Within r²SCAN+rVV10, Ba4SbSe2 in I41/amd is found to have a mean Bader basin volume (Ba) of 32.9 Å³, a mean Bader basin volume (Sb) of 65.3 Å³ and a mean Bader basin volume (Se) of 44.9 Å³.
Within r²SCAN+rVV10, C₁₂H₉Ag₃As₂N₂O₁₂ in P1̄ is found to have a mean Bader basin volume (Ag) of 19.7 Å³, a mean Bader basin volume (C) of 10.3 Å³, a mean Bader basin volume (As) of 8.9 Å³, a mean Bader basin volume (O) of 15.7 Å³, a mean Bader basin volume (N) of 7.0 Å³ and a mean Bader basin volume (H) of 4.3 Å³.
Within r²SCAN+rVV10, Y4GaTe3 in Cmmm is found to have a mean Bader basin volume (Y) of 17.2 Å³, a mean Bader basin volume (Ga) of 36.3 Å³ and a mean Bader basin volume (Te) of 40.8 Å³.
Al₂W₃Si₄ in C2 was studied in DFT-r2SCAN, where its mean Bader basin volume (W) equals 18.6 Å³, its mean Bader basin volume (Al) equals 5.4 Å³ and its mean Bader basin volume (Si) equals 14.6 Å³.
Within DFT-r2SCAN, Ca2Zn3InAl4 in P-4m2 is found to have a mean Bader basin volume (Ca) of 14.7 Å³, a mean Bader basin volume (Zn) of 25.5 Å³, a mean Bader basin volume (In) of 28.6 Å³ and a mean Bader basin volume (Al) of 16.9 Å³.
Within r²SCAN+U, Pa₂Mn₂Li₈O₁₁ in P1 is found to have a mean Bader basin volume (Li) of 3.2 Å³, a mean Bader basin volume (Mn) of 10.4 Å³, a mean Bader basin volume (Pa) of 16.9 Å³ and a mean Bader basin volume (O) of 16.0 Å³.
Within DFT-r2SCAN, ZrInKF₆ in P3̄1c is found to have a mean Bader basin volume (K) of 21.3 Å³, a mean Bader basin volume (In) of 31.8 Å³, a mean Bader basin volume (Zr) of 9.9 Å³ and a mean Bader basin volume (F) of 17.9 Å³.
Within DFT-r2SCAN, NpKN₂ in C2/m is found to have a mean Bader basin volume (K) of 19.7 Å³, a mean Bader basin volume (Np) of 17.6 Å³ and a mean Bader basin volume (N) of 16.4 Å³.
C12H14N2O7S in P-1 was studied in r²SCAN+rVV10, where its mean Bader basin volume (C) equals 9.5 Å³, its mean Bader basin volume (H) equals 4.1 Å³, its mean Bader basin volume (O) equals 17.4 Å³, its mean Bader basin volume (N) equals 15.4 Å³ and its mean Bader basin volume (S) equals 5.2 Å³.
Within r²SCAN+rVV10, LaTeI in Pmmn is found to have a mean Bader basin volume (La) of 23.7 Å³, a mean Bader basin volume (Te) of 49.9 Å³ and a mean Bader basin volume (I) of 53.9 Å³.
Ga₂Ba₅ in Ibam was studied in DFT-r2SCAN, where its mean Bader basin volume (Ba) equals 36.5 Å³ and its mean Bader basin volume (Ga) equals 55.5 Å³.
Within r²SCAN+rVV10, Al₂BaSe₄ in Cccm is found to have a mean Bader basin volume (Ba) of 27.9 Å³, a mean Bader basin volume (Al) of 6.0 Å³ and a mean Bader basin volume (Se) of 39.0 Å³.